DFT results

Formula  Symmetry  System  Method  Formation energy [eV]
La2Ga2Sn  P4/mbm  neutral La-on-Ga antisite, 30-atom cell, from the pure elements  DFT-PBEsol  2.1